[HSE06 + one-dimensional multiphonon theory] zircon-type hafnium(IV) silicate, point defect P_Si, spin state with total moment 0 μB for defect charge +1 and 1 μB for defect charge 0 (remark: one charge is never the lowest (negative U); the carrier changes its orbital on the way; from an extrapolated curve; other routes probably dominate; such values missed their lab check badly, and real capture can be far faster): direct nonradiative multiphonon electron capture cross section at T = 300 K, initial charge state +1 = 2.6e-20 cm², direct nonradiative multiphonon electron capture cross section at T = 150 K, initial charge state +1 = 2.5e-24 cm², direct nonradiative multiphonon electron capture cross section at T = 450 K, initial charge state +1 = 2.9e-18 cm², C_n (300 K, direct multiphonon capture, defect charge q = +1 before capture) = 1.2e-13 cm³/s, E_σ for electron capture near 300 K, initial charge state q = +1 = 0.34 eV
[harmonic transition-state theory on rev-vdW-DF2] the reaction Rh(C2H5)(CO)2* + H* → Rh(CO)2* + C2H6* on Al/Rh-terminated RhAl(110) (remark: this method missed its lab check on barriers): common logarithm of the rate constant of the forward reaction in s⁻¹ per site, at 200 °C and unit coverages = 6.8, common logarithm of the rate constant of the forward reaction in s⁻¹ per site, at 300 °C and unit coverages = 7.9, common logarithm of the rate constant of the forward reaction in s⁻¹ per site, at 400 °C and unit coverages = 8.6, base-10 logarithm of the per-site reverse rate constant in s⁻¹ at 300 °C and unit coverages = 2.4
[ωB97M-V//ωB97X-D3(BJ)] gas-phase ion-pair formation e⁻ + CoCl2(tmeda) → CoCl2⁻ + tmeda⁺ + e⁻, tmeda: tetramethylethylenediamine (remark: not checked against measurements): thermodynamic threshold (T = 0 K) = 6.93 eV
[PBE0-D3(BJ)//ωB97X-D3(BJ)] dissociative electron attachment to gas-phase HfCl₃(NSi₂H₆) producing HfCl₃⁻ and NSi₂H₆ (remark: not checked against measurements): thermodynamic threshold (T = 0 K) = 3.71 eV
[PBE0-D3(BJ)//ωB97X-D3(BJ)] O-atom loss on electron ionization of gaseous IrO₂Br₂ (products: IrOBr₂⁺ + O + 2 e⁻) (remark: not checked against measurements): thermodynamic threshold (T = 0 K) = 12.49 eV
[ωB97X-D3(BJ)] gaseous COS⁻, doublet, anion of: carbonyl sulfide (remark: the ion is at best metastable): harmonic frequency ω_1 (of 3 modes, lowest first) = 495 cm^-1, harmonic frequency ω_2 (of 3 modes, lowest first) = 743 cm^-1, harmonic frequency ω_3 (of 3 modes, lowest first) = 1727 cm^-1
[PBEsol on r2SCAN+rVV10 geometries] anatase-phase TiO₂ in which 1 Sr and 2 Ta replace Ti atoms in a cell of 8 formula units, lowest-energy configuration found, zero stress, space group P1, axes of the ideal anatase cell with a ≤ b (remark: not checked against measurements): a-axis Born effective charge averaged over the Sr atoms = 2.43 e, site-averaged b-axis Born effective charge of strontium = 2.56 e, mean Born effective charge Z*_cc of Sr = 2.82 e, a-axis Born effective charge averaged over the O atoms = -2.94 e, site-averaged b-axis Born effective charge of oxygen = -2.95 e, mean Born effective charge Z*_cc of O = -2.64 e
[ωB97M-V//ωB97X-D3(BJ)] gaseous SiF2Cl2, name: dichlorodifluorosilane: energy of the optimised cation relative to the vertically ionised molecule = -0.58 eV
[LAK on r2SCAN geometries] low-density a-InGaZnO₄ (ρ = 5.53 g/cm³), Ga atom (bonded to 5 O; 3.89 Å from the defect) at an O vacancy holding two H (charge 0; as two H on metals; the missing O was bonded to 1 In, 1 Ga and 1 Zn; nearest metals Zn at 2.6 Å, In at 2.6 Å, Ga at 2.7 Å, Zn at 2.9 Å and Zn at 3.2 Å) (remark: such values missed their lab check; a learned potential made the glass): gallium-71 quadrupolar coupling C_Q = 10.9 MHz
[r2SCAN] amorphous multicomponent oxide with In, Ga and Zn cations in a mole ratio of 1:3:2, O atom (bonded to 1 In, 1 Ga and 1 Zn; 3.87 Å from the defect) at interstitial H (charge -1; as H on metal; nearest metals In at 1.8 Å, Zn at 2.0 Å, In at 2.8 Å, Ga at 2.9 Å and Zn at 3.2 Å) (remark: such values missed their lab check; a learned potential made the glass; usually not the lowest form at this charge): ¹⁷O QCC (C_Q) = 3.65 MHz, asymmetry parameter of the nuclear quadrupole interaction = 0.48
[r2SCAN+rVV10] CH2F2 adsorbed on bare Ge(100), with buckled dimers (p(2×2)), coverage 0.78 per nm², intact: net Bader charge of the adsorbate = -0.04 e, vacuum level shift upon adsorption = -0.26 eV
[HSE06 on r2SCAN+rVV10 geometries] zinc blende Al0.75Sc0.25N with Ga on 33.3% of the cation sites, stress-free, one quasi-random Al20Ga16Sc12N48 cell (remark: this method missed its lab check): calculated E_g (counting any defect levels) = 4.2 eV